DFT results

| Crystal | Space group | Theory | θD^el [K] |
|---|---|---|---|
| tetragonal WFe2ScN | P4/mmm | PET-OMat-S (machine-learned potential) | 387.1 |
| rhombohedral HgHfCl6 | R-3 | GGA-PBEsol | 163.6 |